At the PBEsol level, the band of the skeletal bend at Mo bonded to five C and O (mixed with the skeletal bend at C bonded to Mo and O; 2 modes per cell) at the reacting site after the step Mo(CO)6 → Mo(CO)5* + CO on α-cristobalite SiO2(101) with 4.9 single silanols per nm² (1.6 nm² cell) (remark: not checked against measurements; the product may have lower forms) shows an integrated IR absorption intensity per cell, polarised along the surface normal of 31 km/mol.